Computed values

Task: estimate the transition-state theory on HSE06-D3(BJ)//r²SCAN+rVV10 with a CCSD(T) cluster correction result for the reaction O-H* + O-B(OEt)2* → (O)2B(OEt)* + EtOH (later ligand exchange; following O-H* + B(OEt)3 → O-B(OEt)2* + EtOH; the grafted B is bonded to one O of the surface) on a-SiO$_2$ at a surface coverage of 4.1 OH/nm² (calculated in a cell of 1.45 square nanometers) (remark: r2SCAN+rVV10 missed its lab check on barriers; one patch of a glass that a learned potential made).
Answer: log₁₀(k/s⁻¹) for barrier crossing at 100 °C -1.5, log₁₀(k/s⁻¹) for barrier crossing at 200 °C 1.2, log₁₀(k/s⁻¹) for barrier crossing at 300 °C 2.9 and log₁₀(k/s⁻¹) for barrier crossing at 400 °C 4.1